DFT results

At the r2SCAN+rVV10 level, tetragonal Au2CaF12 [P-4m2, No. 115] (remark: has imaginary modes; without LO-TO splitting) shows a highest Γ-point phonon frequency of 657 cm^-1.
According to r²SCAN, cubic GeIrV [F-43m, No. 216] (evaluated at temperature T = 300 K) has an ω at 50% κ_ph accumulation of 72 cm^-1 and an ω at 90% κ_ph accumulation of 150 cm^-1.
According to HSE06 with spin–orbit coupling, conduction electrons in orthorhombic N3PSr2 [Cmce, No. 64] has a Seebeck coefficient S at T = 300 K and doping concentration 1e+18 cm⁻³ of -437 μV/K, a Seebeck coefficient S at T = 300 K and doping concentration 1e+19 cm⁻³ of -247 μV/K, a Seebeck coefficient S at T = 300 K and doping concentration 1e+20 cm⁻³ of -112 μV/K and a Seebeck coefficient S at T = 300 K and doping concentration 1e+21 cm⁻³ of -38 μV/K.
According to r2SCAN with spin–orbit coupling, rhombohedral SeZn [R3m, No. 160] has an a-axis electrical conductivity per relaxation time σ/τ of the undoped material at 900 K of 6.7e-05 ×10¹⁸ per Ω m s and a ratio of c-axis electrical conductivity to relaxation time at 900 K without doping of 7.1e-05 ×10¹⁸ per Ω m s.
At the r2SCAN with spin–orbit coupling level, mobile holes (h⁺) in tetragonal Ag2BiLaO2Se2 [P4mm, No. 99] (remark: The undoped crystal's own electrons and holes change the coefficient by 10 μV/K or more up to 10¹⁸ per cm³ at 600 K and up to 10²⁰ at 900 K, and the second set's often at heavier doping and lower temperature too. Those values, of which some even have their sign reversed, hang on the gap, and on giving electrons and holes the same relaxation time. r2SCAN usually makes a gap too narrow. HSE06 gives these bands a gap of 0.92 eV) shows a Seebeck coefficient S at T = 300 K and doping concentration 1e+18 cm⁻³ of 651 μV/K, a Seebeck coefficient S at T = 300 K and doping concentration 1e+19 cm⁻³ of 454 μV/K, a Seebeck coefficient S at T = 300 K and doping concentration 1e+20 cm⁻³ of 263 μV/K and a Seebeck coefficient S at T = 300 K and doping concentration 1e+21 cm⁻³ of 98 μV/K.
At the r2SCAN+U level, tetragonal CaMg6NiO8 [P4/mmm, No. 123] shows a one-dimensional rms displacement of Ca atoms at 0 K of 0.039 Å, a one-dimensional rms displacement of Mg atoms at 0 K of 0.049 Å, a one-dimensional rms displacement of Ni atoms at 0 K of 0.039 Å and a one-dimensional rms displacement of O atoms at 0 K of 0.053 Å.
At the r2SCAN with spin–orbit coupling level, conduction electrons in 2H-I2Pb [P-3m1, No. 164] shows a maximum power factor divided by relaxation time at 300 K of 4.2 ×10¹⁰ W/(m K² s), a maximum power factor divided by relaxation time at 600 K of 12 ×10¹⁰ W/(m K² s) and a maximum power factor divided by relaxation time at 900 K of 19 ×10¹⁰ W/(m K² s).
According to r2SCAN+U, Ca3Fe3SbSi2O14 [P321] has a total magnetic moment per atom of 0.22 μB per atom.